[DFT-HSE06] Zn8Se4TeS3 (space group R3m): formation energy referenced to the R3m phases of Zn2SeTe and Zn2SeS = 13.51 meV/atom